Calculated properties

Compound; Symmetry; Case; Theory; Remark; Result
elemental ruthenium (Ru); P6₃/mmc; vacancy-assisted Hf migration, substituting for Ru, as a complex with a vacant Ru site; PBEsol on r2SCAN geometries; not checked against measurements; "activation energy for migration in three dimensions 2.36 eV; energy of the highest solute–vacancy exchange transition state above the lowest-energy solute–vacancy pair 0.64 eV; solute–vacancy binding energy (positive = attractive) 0.38 eV"
β-Ga₂O₃(001) slab in vacuum (6 cation layers, bulk space group C2/m); -; indexed using lattice parameters 12.2, 3.0 and 5.8 Å, 2×1 simulation cell, 4 HF per 37 Å² added to each of the two surfaces; r2SCAN+rVV10; not checked against measurements; "effective coordination number in cation layer 1 from the surface, averaged over both faces 4.8; effective coordination number in cation layer 2 from the surface, averaged over both faces 4.9; effective coordination number in cation layer 3 from the surface, averaged over both faces 4.9"
tetragonal (P42/nmc) Hf0.5Zr0.5O2 with Ga on 6.25% of the cation sites and Ta on 6.25% of the cation sites; -; stress-free, one quasi-random Hf14Zr14Ga2Ta2O64 cell; DFT (r2SCAN); "not checked against measurements; the tetragonal cell is distorted, and is tetragonal only on average; the cell is held, and may deform if free"; average high-frequency dielectric constant ε_∞ 4.79
Ge vacancy near the interface of coherently strained Si₀.₅Ge₀.₅ on a Si(001) substrate; -; Si₀.₅Ge₀.₅ side of interface 1, d = 7.8 Å, NN = 2 Ge + 2 Si; hybrid DFT (HSE06); "one site in one model; a nearby site is lower; a lower state of another sort isn't counted; this method missed its lab check"; "ε(-1/-2) − E_VBM, Si 0.98 eV; (-1/-2) charge transition level below the CBM of Si 0.15 eV"